First-principles data

orthorhombic Ge₃PdPt₅ [Amm2] by PBEsol -> Debye temperature derived from elastic moduli 223.5 K
orthorhombic ordered GaP₀.₅As₀.₅ [Pmn2₁] by PET-OMAD-S (machine-learned potential) -> Debye temperature derived from elastic moduli 347.4 K
tetragonal NiRuSi₂ [P4/mmm] by PBEsol -> Debye temperature derived from elastic moduli 479.6 K
HfZrSiGeO8 [I-4] by MACE-MPA-0 (machine-learned potential) -> Debye temperature derived from elastic moduli 564.8 K
tetragonal Cd₂OS [P4/mmm] by PBEsol -> Debye temperature derived from elastic moduli 324.1 K
Cd3CoSe4 [Amm2] by PET-OMat-S (machine-learned potential) -> Debye temperature derived from elastic moduli 199.9 K
orthorhombic Al₃CoNiRh₂Ti [Amm2] by PET-OMat-S (machine-learned potential) -> Debye temperature derived from elastic moduli 369.8 K
tetragonal Ba₅O₂PbSnSr [P4/mmm] by SevenNet-0+D3(BJ) (machine-learned potential) -> Debye temperature derived from elastic moduli 182.7 K
monoclinic As₃Ga₃InSb [Cm] by MACE-MPA-0 (machine-learned potential) -> Debye temperature derived from elastic moduli 246.7 K
monoclinic Ba₄Cl₅F₃ [Pm] by PBEsol -> Debye temperature derived from elastic moduli 187.1 K
cubic Br₆Cd₂CsRb [Fm3̄m] by PET-OMat-S (machine-learned potential) -> Debye temperature derived from elastic moduli 160.7 K
HfZr3Nb4N8 [P-6m2] by PET-MAD-S 1.6 (machine-learned potential) -> Debye temperature derived from elastic moduli 663.7 K
In4SeS3 [Pm-3m] by PBEsol -> Debye temperature derived from elastic moduli 191.0 K
BaSrZrO4 [Cmcm] by rigid-ion Morse (force field) -> Debye temperature derived from elastic moduli 422.2 K
monoclinic ordered In₀.₇₅Al₀.₂₅Sb [Cm] by PBE -> Debye temperature derived from elastic moduli 205.6 K
In2GaAlP4 [Pmm2] by GFN1-xTB (tight binding) -> Debye temperature derived from elastic moduli 318.0 K